Simulation summary

Formula	Space group	Case	Theory	Remark	Result
HfO2	Pca21	Ti on Hf's site next to interstitial H, charge +1, C1 symmetry, local vibrational mode: the 2nd highest of 3, a bend or wag of H across its bond to O	r²SCAN	-	harmonic vibrational frequency 986 cm^-1; ¹⁸O-labelled mode wavenumber in the harmonic approximation (label replacing one ¹⁶O at 0.98 Å from the H of the defect) 984 cm^-1
hydroxylated α-cristobalite SiO2(101) (single silanols, 4.9 OH/nm²)	-	band of the rock of OH2 bonded to La (mixed with the wag of OH2 bonded to La; one mode per cell) at the reacting site before the step La-O-H* + HfCl4 → La-O-HfCl3* + HCl (earlier: LaCp3 binds at O-H and loses Cp as CpH, then H2O replaces the grafted group's Cp with OH, releasing CpH (twice)), slab model with a cell area of 1.6 nm²	rev-vdW-DF2	such values missed their lab check in r2SCAN+rVV10; other bonds also changed, which the equation doesn't show; less sure, as it couples to atoms that were held	harmonic frequency 585 cm^-1
aqueous cleavage of the Si-O bond of Si(OH)3-OB(OH)3⁻ (a cluster model of borosilicate glass) by HF2⁻ with NH4⁺	-	explicit solvation by 3 extra waters, 1 molar etchant in preassociated form, associative channel	ωB97M-V/SMD//B3LYP-D4	this method missed its lab check; the change with temperature is unreliable	overall free-energy barrier ΔG‡ (80 °C, largest climb from the reactants or any earlier minimum) 59.6 kJ/mol; log10 of the per-bond transition state theory rate in s⁻¹ at 80 °C with 1 M preformed etchant complex 4.1
SiHBr3 + BH3 → SiH2Br2 + BH2Br (gas-phase ligand exchange)	-	-	PW6B95-D3(BJ)//ωB97X-D3(BJ)	not checked against measurements	enthalpic barrier at 298 K from infinitely separated reactants along the singlet reaction path 31.6 kJ/mol
clean silver (111) surface	-	ordered monolayer of the phosphonic acid C11H25O4P (R-PO(OH)2 → RPO3H* + ½ H2, R = 11-hydroxyundecyl), 1-molecule cell, 4.63 molecules/nm²	rev-vdW-DF2	-	total number of gauche linkages in the tails 0 per cell; avg. no. of bonds to substrate 3 per molecule; average O(molecule)–Ag(surface) bond distance 2.40 angstrom
beta-gallium oxide	-	nearest-neighbor Li_Ga–Zr_Ga pair, lowest formation energy configuration for each q	HSE06	not checked against measurements	relaxation volume of the defect with charge +1, electron chemical potential at the VBM 10.7 Å3; relaxation volume at charge +1, Fermi level at the bottom of the conduction band 18.1 Å3
clean (10-10) face of GaN	-	reaction NH3(g) → NH2* + H* (dissociative adsorption; NH2 goes to the Ga atom and H to the N atom) at two top atoms that face each other across a trough (bare Ga and bare N), 1.32 nm² simulation cell	r2SCAN+rVV10	not checked against measurements	energy of adsorption before reaction, with negative values for bound states -1.67 eV; ΔE_rxn from the separated reactants to the product -1.69 eV
hafnium diboride (HfB2)	P6/mmm	migration of the iridium interstitial	RPBE on r2SCAN geometries	not checked against measurements; may not be converged with the cell's size	highest saddle-point energy along the Ir diffusion path relative to bulk Ir 12.20 eV
NiCl2(10-14)	-	ligand transfer Cl* + HBr → Br* + HCl, which hands Br to a top Ni atom (originally bonded to 5 Cl), 1.44 nm² cell	r2SCAN+rVV10	not checked against measurements	energy of adsorption before the reaction step (negative if bound) -0.40 eV; energy of reaction between the separated reactants and the separated products -0.11 eV; reaction energy from the separated reactants to the adsorbed products, before desorption 0.82 eV
a-Si3N4 with mixed NH2/NH termination (restructured, HF uptake of 5.2 molecules nm⁻²)	-	in-plane supercell area: 1.16 nm2	r2SCAN+rVV10	a rebuilt layer, which a real surface needn't reach; one patch of a glass that a learned potential made; the starting surface has a lower form	E_CBM − E_vac for the slab's top half -1.12 eV
MoO2Br2* → MoOBr2* + O* over Si-terminated tetragonal MoSi2(112) in the presence of 4.0 N(CH3)2 per nm²	-	periodic surface cell of 1.24 square nanometres	r2SCAN+rVV10//rev-vdW-DF2	the same calculation in rev-vdW-DF2 missed its lab check on clean surfaces' barriers; the surface itself rearranges	activation energy from the adsorbed reactant 0.30 eV; TS energy shift, covered minus clean surface, gas-referenced 0.43 eV
MoF6 adsorbed on bare GaAs(110)	-	coverage 0.74 per nm², intact	r2SCAN+rVV10	-	slab deformation energy 0.44 eV; adsorbate preparation energy 1.48 eV; interaction energy between the deformed adsorbate and the deformed surface -2.81 eV; nonlocal correlation contribution to the adsorption energy (dispersion) -0.36 eV
A-type lanthanum oxide	-	nearest-neighbor Y_La–V_O pair, charge -1, spin 1/2, on the O site with 6 La at a mean 2.73 Å, about C1 symmetry, nucleus: La with 7 O at 2.31 to 2.76 Å, 3.96 Å from the atom with the most spin	r2SCAN on HSE06 geometries	this charge is never the stable one; the defect's images may have set the spin's place	spin-up minus spin-down electron count in the atom's Voronoi cell 0.007 electrons
HfZrO4	Pc	W on Hf's site next to a vacancy of O, polar orthorhombic phase, Hf and Zr in alternate (001) planes, charge 0, spin 1, on the O site with 2 Hf and 2 Zr at a mean 2.19 Å, about C1 symmetry, nucleus: Zr with 6 O at 2.07 to 2.21 Å, 3.33 Å from the atom with the most spin	HSE06	not checked against measurements	C_Q(⁹¹Zr) -44.4 MHz; quadrupolar asymmetry parameter η_Q 0.26
hafnon (hafnium silicate)	-	nearest-neighbor N_O–N_O pair, charge -1, spin 1/2, about C1 symmetry, nucleus: Si with 3 O at 1.62 to 1.63 Å and 1 N at 1.70 Å, 1.7 Å from the atom with the most spin	HSE06	this charge is never the stable one; the isotropic part lacks core polarization	isotropic hyperfine constant a(²⁹Si) 31.2 MHz; axial spin-dipolar term b of the ²⁹Si A-tensor (A∥ = a_iso + 2b) 1.08 MHz
gas-phase protolysis RhCp(CO)2 + CH3C(O)OH → Rh(CH3C(O)O)(CO)2 + CpH	-	-	ωB97M-V//ωB97X-D3(BJ)	-	Eckart κ(T) for the highest transition state at T = 100 °C 5; Eckart κ(T) for the highest transition state at T = 200 °C 2.6; Eckart κ(T) for the highest transition state at T = 300 °C 1.9; Eckart κ(T) for the highest transition state at T = 400 °C 1.6
half-cell reaction [GeCl(OH)4]⁻ + 2 H⁺ + 2 e⁻ ⇌ [GeCl(OH)2]⁻ + 2 H2O (aqueous)	-	-	ωB97M-V/SMD//B3LYP-D4 with no outer waters	this method missed its lab check; the method's mean absolute error on like measurements is 0.49 V	E° vs SHE -0.12 V
ruthenium aluminide (RuAl)	Pm-3m	random substitution of aluminum by tin, 11.8 defects per 100 lattice sites, i.e. 24% of the Al sublattice	GGA-PBEsol	-	RMS atomic displacement from lattice sites 0.05 angstrom; largest principal strain against the equal-volume perfect lattice in any cell, good to 2 points 0.1 %
bare Ru(0001)	-	band of the symmetric Ru-C stretch of CH3 bonded to three Ru (2 modes per cell) at the reacting site before the step AlMe2* → AlMe* + Me* (earlier: AlMe3 monomer dissociates at its bond to Me), 1.0 nm² cell	GGA-PBEsol	one Me had left the Al atom beforehand, which the equation doesn't show; other bonds also changed, which the equation doesn't show	mean bond distance of the stretching bonds 2.235 angstrom
the gas-phase dissociative electron attachment e⁻ + Mg(SiMe3)2 → Mg(SiMe3)⁻ + SiMe3	-	-	r2SCAN-D4//ωB97X-D3(BJ)	not checked against measurements	thermodynamic energy threshold E_thr at 0 K 1.25 eV
initially bare rutile TiO2(110), after replacing 7.8 O per nm² by S	-	in-plane supercell area: 1.15 nm2	r2SCAN+rVV10	sensitive to the slab's thickness	HOMO level of the slab's upper half relative to vacuum -6.37 eV; E_CBM − E_vac for the slab's top half -5.71 eV
monoclinic ZrO2	P21/c	C on O's site next to La on Zr's site, charge 0, spin 1/2, on the O site with 4 Zr at a mean 2.21 Å, about C1 symmetry, nucleus: Zr with 6 O at 2.02 to 2.39 Å and 1 C at 2.15 Å, 2.15 Å from the atom with the most spin	DD-PBE0 on HSE06 geometries	-	C_Q(⁹¹Zr) -59.5 MHz; spin-up minus spin-down electron count in the atom's Voronoi cell 0.009 electrons
4H-silicon carbide	-	nearest-neighbor F_C–Mg_Si pair, 4H polytype, charge +1, on the Si site with 4 C at 1.88 to 1.89 Å and the C site with 4 Si at 1.88 to 1.90 Å, atom: F with 3 Si at 1.88 to 2.31 Å and 1 Mg at 2.06 Å, part of the defect	r²SCAN	-	net Bader charge on F in the ground state -0.94 e
amorphous oxide with a metal composition of In:Ga:Zn = 5:1:6	-	O atom (bonded to 4 Zn; 3.97 Å from the defect) at an O vacancy with one H 2.7 Å away (charge -1; as H on metal; the missing O was bonded to 2 In and 2 Zn; the metals nearest to the vacant site are In at 1.7 Å, Zn at 1.9 Å, In at 2.0 Å, Zn at 2.7 Å and Ga at 3.6 Å)	r²SCAN	not checked against measurements; a learned potential made the glass; it may ionize in a larger cell; metals trap two of the electrons, and in HSE06 such forms are almost never as stable as charge +1; without the cell's charged background, about 0.2 eV higher per unit of positive charge; with the core hole its sign may differ	initial-state O 1s core-level binding energy shift relative to the O average in the defect-free film 0.65 eV; O 1s BE shift (initial state only, same atom, defective minus pristine) 0.00 eV
the reaction Ir(CH2CHCH2)(CO)3* + O* → Ir(CH2CHCH)(CO)3* + OH* on Ir(211) precovered with 7.7 O per nm²	-	1.82 nm² cell	r2SCAN+rVV10//rev-vdW-DF2	the same calculation in rev-vdW-DF2 missed its lab check on clean surfaces' barriers; an adsorbed state may be short-lived; it may split as it lands; only an estimate, as no saddle converged	E_a relative to separately adsorbed reactants 0.96 eV
gaseous FNO	-	name: nitrosyl fluoride	G0W0@ωB97X-D3(BJ)//ωB97X-D3(BJ)	-	ionisation energy of occupied level 1, counted from the highest, degenerate levels grouped 13.0 eV; ionisation energy of occupied level 2, counted from the highest, degenerate levels grouped 14.9 eV; ionisation energy of occupied level 3, counted from the highest, degenerate levels grouped 19.0 eV; ionisation energy of occupied level 4, counted from the highest, degenerate levels grouped 19.4 eV
amorphous oxide with a metal composition of In:Ga:Zn = 10:1:1	-	O atom (bonded to 3 In and 1 Zn; 3.49 Å from the defect) at an O vacancy (charge +2; the missing O was bonded to 4 In; nearest metals In at 2.3 Å, In at 2.5 Å, In at 2.5 Å, In at 3.1 Å and In at 3.6 Å)	LAK on r2SCAN geometries	such values missed their lab check; a learned potential made the glass	C_Q(¹⁷O) -1.67 MHz
sinoite (disilicon dinitride oxide)	-	migration of the chlorine interstitial, path: the lowest for long-range travel along one line, charge +1	HSE06	not checked against measurements	E_mig 0.81 eV; migration volume ΔV_m = ∂E_m/∂P -0.5 Å3; biaxial strain sensitivity of the activation energy for migration, (001) plane, tension positive -48 meV/%; strain coefficient of the migration energy under uniaxial tension along [100] 0 meV/%
bare Ti(0001) surface	-	surface Ti atom (bonded to H and 9 Ti, and to O of the adsorbate; 0.1 Å above the adsorbate-free surface's top heavy atom; one of 2 alike) beside reacted iPrOH (split into C3H7O (on Ti) and H (on Ti)), at a coverage of 0.84/nm²	r2SCAN on r2SCAN+rVV10 geometries	other products may be lower	net Bader charge of the titanium atom in the ground state 0.52 e; net Bader charge of the core-ionized titanium atom, core-hole charge included -0.18 e
TiBr4/Al(CH3)3 thermal ALD of Al3Ti (TiBr4 dosed first) on Al-terminated Al3Ti(110)	-	doses: 10 Pa for 2 s then 100 Pa for 10 s, with 5 s purges	a mean-field microkinetic model on r2SCAN+rVV10//rev-vdW-DF2 (worse than guessing on published processes)	this model missed its lab check; saturation is unsure, as dense layers rebuild the surface; the cycles deposit an excess of the co-reactant's metal, with solid C favoured; the co-reactant alone keeps depositing its own metal; not yet steady	net Al gain per ALD cycle at a substrate temperature of 400 °C 10 atoms/nm²
low-density a-InGaZnO4 (ρ = 5.24 g/cm³)	-	O atom (neighbours Ga at 1.90 Å (which has 4 O), Ga at 1.93 Å (5 O), In at 2.06 Å (4 O); 2.32 Å from the defect) at an O vacancy (charge +2; the missing O was bonded to 1 In, 1 Ga and 1 Zn; nearest metals Ga at 2.1 Å, In at 2.4 Å, Zn at 2.4 Å, Zn at 2.8 Å and In at 3.2 Å)	r2SCAN with a full core hole	such values missed their lab check; a learned potential made the glass	oxygen K-edge absorption threshold shift ΔE relative to the same atom in the absence of the defect -0.56 eV; O K-edge XAS centroid shift vs. the same atom in the defect-free structure -0.46 eV
amorphous TeO2 network	-	reaction Te-O + H2O → Te-OH + H-O of one molecule with one Te-O bond, site selected for a low-lying product state, Te–O distance 1.88 Å, first shell of 3 O for the attacked Te and 2 Te for the leaving O, Te–O–Te = 129°	PBE0-D3(BJ) on r2SCAN+rVV10 geometries	a learned potential made the glass; the molecule splits at another bond first; the attacked bond doesn't fully break	theoretical Γ-point band gap of the product supercell 4.49 eV